Crystal	Symmetry	System	Method	Remark	Result
PtNiSi2	Pmc21	-	PET-OMat-S (machine-learned potential)	-	atomic volume 13.7 Å³/atom
Ge9Si	I-4m2	+1.2% shear strain between [001] and [100]	DFT-HSE06	doubtful: the step to a band edge, which was taken from another method's bands, may not hold here	computed minimum direct energy gap 0.898 eV
PbMg3S2Se2	Cmmm	-	DFT-PBEsol	-	directionally averaged hole effective mass (harmonic mean) 0.490 mₑ; isotropic shear modulus μ (Hill approximation) 37.33 GPa; polycrystalline Young's modulus (Hill) 94.32 GPa; ν (Hill average) 0.263; longitudinal sound velocity v_l (polycrystalline) 4.855 km s⁻¹
monoclinic ordered CoCuAl0.5Ga0.5As	Pm, #6	+2.4% biaxial strain in the (100) plane, other dimensions held	optB88-vdW	-	density of electronic states g(E) within roughly 0.2 eV on either side of the Fermi level 0.430 states/eV per atom